First-principles data

Formula & Symmetry & Method & Remark & E_f [eV atom⁻¹] & measured \\
\hline
Cu2SnTe3 & #44 & r2SCAN & - & -0.17 & Cu2SnTe3 (phase not stated): formation enthalpy -118.7 kJ/mol (298 K, EMF) \\
BeHg3S4 & #215 & optB88-vdW & - & -0.42 & - \\
WReS3Se & #156 & PET-OMat-S (machine-learned potential) & doubtful: it includes the strain energy of another functional's geometry & -0.50 & - \\
CsAg2TlCl4 & P2/m & r2SCAN+D4 & - & -1.15 & - \\
Ge2SnS4 & C2/m & PET-OMAD-S (machine-learned potential) & - & -0.31 & - \\
Sc2InGaN4 & #10 & PET-OMat-S (machine-learned potential) & - & -0.87 & - \\
NiPdAu2Sn8 & I4/mmm & PBEsol & - & -0.23 & - \\
In2Al2PSb3 & P3m1 & HSE06 & doubtful: it includes the strain energy of another functional's geometry & -0.24 & - \\
CaAg2Se4 & #88 & r2SCAN+SOC & - & -0.60 & - \\
RbY2CsS4 & #187 & PBEsol+SOC & - & -1.92 & - \\
Ta3Au2 & #139 & PBEsol & - & -0.18 & - \\
In2Ga4AsP3Sb2 & #5 & HSE06 & - & -0.31 & - \\
SrHN & Cmcm & PBEsol & - & -0.79 & - \\
LaZn4In & #65 & SOGGA & - & -0.32 & - \\
Ba2CuIn & #225 & PET-OMAD-S (machine-learned potential) & - & -0.05 & - \\
Ti6SiSn2 & #189 & r2SCAN+SOC & - & -0.52 & - \\
CaHOBr & #186 & HSE06 & - & -2.12 & - \\
fluorite-type NiSi2 & - & OFR2 & - & -0.36 & formation enthalpy -87 kJ/mol, or -0.3 eV/atom \\
CuGeF6 & #2 & HSE06 & - & -2.30 & - \\
AgHg2Cu3 & #164 & HSE06 & - & 0.05 & - \\
NbCu2 & #139 & PBEsol & - & 0.06 & - \\
SrMgSb & #139 & r2SCAN & - & -0.88 & - \\
TiNbGaAl & Pmmm & vdW-DF3-opt2 & - & -0.39 & - \\
Ta2TiMoP4 & #25 & PBEsol & - & -1.00 & - \\